With PET-OMAD-S (machine-learned potential), we obtain for Mg2Cd2Se3S (space group Cm) a G_Hill of 13.68 GPa, a polycrystalline Young's modulus (Hill) of 37.62 GPa, an ω_max(Γ) of the simulation cell of 315.8 cm-1, an energy relative to the composition-weighted average of MgCdS₂ and MgCdSe₂ in their P3m1 forms of 10.79 meV per atom, a Poisson's ratio (Hill) of 0.375 and a polycrystalline longitudinal sound velocity of 3.988 km/s.